[PET-MAD-S 1.6 (machine-learned potential)] GaAl2B2Sb5 (R3m, rhombohedral): elastic tensor component C44 = 34.28 GPa, Poisson's ratio (Voigt–Reuss–Hill average) = 0.246, Vickers hardness HV from an empirical formula = 5.842 GPa, vL (polycrystal) = 4.750 km/s, vt (polycrystal) = 2.757 km/s, Debye temperature (elastic) = 313.2 K
[MACE-MPA-0 (machine-learned potential)] Pd5AuCu2 (I4/mmm, tetragonal): elastic tensor component C44 = 75.15 GPa, Poisson's ratio (Voigt–Reuss–Hill average) = 0.348, vL (polycrystal) = 4.197 km/s, vt (polycrystal) = 2.024 km/s, Debye temperature (elastic) = 274.7 K
[PBEsol] InGa4Al3Sb8 (R3m, rhombohedral): elastic tensor component C44 = 25.08 GPa, Poisson's ratio (Voigt–Reuss–Hill average) = 0.268, Vickers hardness HV from an empirical formula = 4.202 GPa, vL (polycrystal) = 4.149 km/s, vt (polycrystal) = 2.337 km/s, Debye temperature (elastic) = 250.5 K
[MACE-MPA-0 (machine-learned potential)] Li2TlAsSe4 (I-42m, tetragonal): elastic tensor component C44 = 6.92 GPa, Poisson's ratio (Voigt–Reuss–Hill average) = 0.299, vL (polycrystal) = 2.299 km/s, vt (polycrystal) = 1.230 km/s, Debye temperature (elastic) = 136.6 K
[vdW-DF2] Na2PtF6 (Fm-3m): elastic tensor component C44 = 15.39 GPa, Poisson's ratio (Voigt–Reuss–Hill average) = 0.331, vL (polycrystal) = 3.637 km/s, vt (polycrystal) = 1.829 km/s, Debye temperature (elastic) = 251.5 K
[PBEsol] MgCdSn2As4 (I-4, tetragonal): elastic tensor component C44 = 30.66 GPa, Poisson's ratio (Voigt–Reuss–Hill average) = 0.314, vL (polycrystal) = 4.040 km/s, vt (polycrystal) = 2.104 km/s, Debye temperature (elastic) = 231.6 K
[HSE06] In2SnS (R-3m, rhombohedral): elastic tensor component C44 = 20.50 GPa
[PET-OMat-S (machine-learned potential)] MgCd2ZnSe4 (P-42m, tetragonal): elastic tensor component C44 = 25.93 GPa, Poisson's ratio (Voigt–Reuss–Hill average) = 0.325, vL (polycrystal) = 3.870 km/s, vt (polycrystal) = 1.970 km/s, Debye temperature (elastic) = 217.8 K
[PET-MAD-S 1.6 (machine-learned potential)] BaAg2InSn (I-4m2, tetragonal): elastic tensor component C44 = 19.77 GPa, Poisson's ratio (Voigt–Reuss–Hill average) = 0.359, vL (polycrystal) = 3.005 km/s, vt (polycrystal) = 1.408 km/s, Debye temperature (elastic) = 156.8 K
[PBEsol] LiCu2Si (Fm-3m, cubic), P = 5 GPa: elastic tensor component C44 = 120.3 GPa, Poisson's ratio (Voigt–Reuss–Hill average) = 0.288, vL (polycrystal) = 6.203 km/s, vt (polycrystal) = 3.384 km/s, Debye temperature (elastic) = 504.4 K
[PBEsol] Rb5NaO2Te (P4/mmm): elastic tensor component C44 = 5.20 GPa, Poisson's ratio (Voigt–Reuss–Hill average) = 0.328, vL (polycrystal) = 2.965 km/s, vt (polycrystal) = 1.499 km/s, Debye temperature (elastic) = 153.4 K
[EAM (force field)] Pd4NiAu (P4/mmm, tetragonal): elastic tensor component C44 = 65.38 GPa, Poisson's ratio (Voigt–Reuss–Hill average) = 0.386, vL (polycrystal) = 4.238 km/s, vt (polycrystal) = 1.829 km/s, Debye temperature (elastic) = 251.7 K
[MACE-MPA-0 (machine-learned potential)] HfTa3C2N2 (P3m1, trigonal): elastic tensor component C44 = 107.3 GPa, Poisson's ratio (Voigt–Reuss–Hill average) = 0.298, vL (polycrystal) = 5.744 km/s, vt (polycrystal) = 3.079 km/s, Debye temperature (elastic) = 455.0 K
[PET-OMAD-S (machine-learned potential)] ordered Cd0.5Hg0.5Te (I-42d, tetragonal): elastic tensor component C44 = 17.10 GPa, Poisson's ratio (Voigt–Reuss–Hill average) = 0.370, vL (polycrystal) = 2.808 km/s, vt (polycrystal) = 1.276 km/s, Debye temperature (elastic) = 131.6 K
[PET-OMat-S (machine-learned potential)] In5GaP5As (P3m1, trigonal): elastic tensor component C44 = 27.57 GPa, Poisson's ratio (Voigt–Reuss–Hill average) = 0.272, Vickers hardness HV from an empirical formula = 4.719 GPa, vL (polycrystal) = 4.633 km/s, vt (polycrystal) = 2.594 km/s, Debye temperature (elastic) = 290.1 K
[SevenNet-l3i5 (machine-learned potential)] ZrNbTiN3 (P-3m1, trigonal): elastic tensor component C44 = 104.9 GPa, Poisson's ratio (Voigt–Reuss–Hill average) = 0.295, vL (polycrystal) = 7.946 km/s, vt (polycrystal) = 4.283 km/s, Debye temperature (elastic) = 642.6 K
[PET-OMAD-S (machine-learned potential)] Hf2TiN2 (R-3m, rhombohedral): elastic tensor component C44 = 117.9 GPa, Poisson's ratio (Voigt–Reuss–Hill average) = 0.248, vL (polycrystal) = 5.607 km/s, vt (polycrystal) = 3.248 km/s, Debye temperature (elastic) = 459.9 K
[PET-MAD-S 1.6 (machine-learned potential)] Be2CuInS4 (I-42m, tetragonal): elastic tensor component C44 = 54.47 GPa, Poisson's ratio (Voigt–Reuss–Hill average) = 0.292, vL (polycrystal) = 5.979 km/s, vt (polycrystal) = 3.241 km/s, Debye temperature (elastic) = 414.4 K
[SevenNet-0 (machine-learned potential)] BaEu4Ca (P4/mmm): elastic tensor component C44 = 8.95 GPa, Poisson's ratio (Voigt–Reuss–Hill average) = 0.300, vL (polycrystal) = 2.171 km/s, vt (polycrystal) = 1.161 km/s, Debye temperature (elastic) = 107.0 K
[MACE-MPA-0 (machine-learned potential)] ZnCo3Ge2 (P6/mmm): elastic tensor component C44 = 68.67 GPa, Poisson's ratio (Voigt–Reuss–Hill average) = 0.285, vL (polycrystal) = 5.712 km/s, vt (polycrystal) = 3.133 km/s, Debye temperature (elastic) = 430.6 K
[PET-OMAD-S (machine-learned potential)] SrMgCu2Si2 (P-3m1, trigonal): elastic tensor component C44 = 38.23 GPa, Poisson's ratio (Voigt–Reuss–Hill average) = 0.224, vL (polycrystal) = 5.375 km/s, vt (polycrystal) = 3.207 km/s, Debye temperature (elastic) = 404.3 K
[SevenNet-0 (machine-learned potential)] BaIrAs2 (R-3m, rhombohedral) (remark: doubtful: it relaxed to a cell whose proportions differ from the given one's by over 8%): elastic tensor component C44 = 15.11 GPa, Poisson's ratio (Voigt–Reuss–Hill average) = 0.426, vL (polycrystal) = 3.438 km/s, vt (polycrystal) = 1.233 km/s, Debye temperature (elastic) = 145.8 K
[PET-OMat-S (machine-learned potential)] Co3PtGeSi3 (R3): elastic tensor component C44 = 64.73 GPa, Poisson's ratio (Voigt–Reuss–Hill average) = 0.343, vL (polycrystal) = 5.578 km/s, vt (polycrystal) = 2.728 km/s, Debye temperature (elastic) = 396.2 K
[PET-OMat-S (machine-learned potential)] Nb4Co (I4/m): elastic tensor component C44 = 24.50 GPa, Poisson's ratio (Voigt–Reuss–Hill average) = 0.411, vL (polycrystal) = 5.151 km/s, vt (polycrystal) = 2.000 km/s, Debye temperature (elastic) = 263.3 K
[rVV10] Sn4GeS4Se6 (P3m1): elastic tensor component C44 = 8.77 GPa, Poisson's ratio (Voigt–Reuss–Hill average) = 0.297
[PET-OMAD-S (machine-learned potential)] LiZnSeCl (R3m, rhombohedral): elastic tensor component C44 = 8.21 GPa, Poisson's ratio (Voigt–Reuss–Hill average) = 0.336, vL (polycrystal) = 3.959 km/s, vt (polycrystal) = 1.969 km/s, Debye temperature (elastic) = 235.4 K
[PET-OMat-S (machine-learned potential)] Sc2LuAlO6 (R-3, rhombohedral): elastic tensor component C44 = 62.23 GPa, Poisson's ratio (Voigt–Reuss–Hill average) = 0.262, vL (polycrystal) = 6.886 km/s, vt (polycrystal) = 3.912 km/s, Debye temperature (elastic) = 570.4 K
[SevenNet-0 (machine-learned potential)] PdInO2 (R-3m, rhombohedral): elastic tensor component C44 = 11.53 GPa, Poisson's ratio (Voigt–Reuss–Hill average) = 0.414, vL (polycrystal) = 4.761 km/s, vt (polycrystal) = 1.825 km/s, Debye temperature (elastic) = 249.7 K
[PET-OMAD-S (machine-learned potential)] SrMgZn (P4/nmm): elastic tensor component C44 = 18.33 GPa, Poisson's ratio (Voigt–Reuss–Hill average) = 0.291, vL (polycrystal) = 3.554 km/s, vt (polycrystal) = 1.930 km/s, Debye temperature (elastic) = 213.2 K
[PET-OMat-S (machine-learned potential)] ordered Li3As0.5Sb0.5 (P-6m2, hexagonal): elastic tensor component C44 = 18.04 GPa, Poisson's ratio (Voigt–Reuss–Hill average) = 0.169, vL (polycrystal) = 4.885 km/s, vt (polycrystal) = 3.084 km/s, Debye temperature (elastic) = 385.8 K
[PET-OMat-S (machine-learned potential)] Mg2RhAl3 (P63/mmc, hexagonal): elastic tensor component C44 = 46.57 GPa, Poisson's ratio (Voigt–Reuss–Hill average) = 0.299, vL (polycrystal) = 6.312 km/s, vt (polycrystal) = 3.380 km/s, Debye temperature (elastic) = 437.5 K
[PET-OMAD-S (machine-learned potential)] trigonal Ti2C (R-3m, rhombohedral): elastic tensor component C44 = 24.82 GPa, Poisson's ratio (Voigt–Reuss–Hill average) = 0.309, vL (polycrystal) = 6.618 km/s, vt (polycrystal) = 3.480 km/s, Debye temperature (elastic) = 493.5 K